At the rev-vdW-DF2 level, NH adsorbed on the W (110) facet shows a nearest surface W distance from adsorbate N of 2.11 Å and a length of the N–H bond in the adsorbed state of 1.02 Å.